First-principles data

Crystal	System	Functional	Shortest bond from adsorbate Br to surface Cu [Å]
atomic bromine adsorbed on the clean (111) facet of Cu	at an adsorbate coverage of 1.14 per square nanometre	vdW-DF2	2.64